DFT results

compound & space group & case & theory & mean isomer shift against a source in SmPd3 [mm/s] \\
\hline
Sr3Gd4O9 & R3 & 155Gd nuclear gamma resonance (NGR) spectrum & r²SCAN & 0.44 \\
Gd5O4(TeO3)2I3 & C2/m & 155Gd Mössbauer spectrum & r²SCAN & 0.55 \\
Gd3LuV4O16 & C222 & 155Gd nuclear gamma resonance (NGR) spectrum & r²SCAN & 0.59 \\
Gd3BiO4I4 & Amm2 & 155Gd Mössbauer spectrum & r²SCAN+rVV10 & 0.53 \\